| Compound | Case | Theory | Remark | ΔE‡ from the separately adsorbed reactants [eV] |
|---|---|---|---|---|
| reaction cod* + O* → cyclo[CCH2CH2CHCHCH2CH2CH]* + OH* on Ir(211) | cod: 1,5-cyclooctadiene | r2SCAN+rVV10//rev-vdW-DF2 | the same calculation in rev-vdW-DF2 missed its lab check | 1.70 |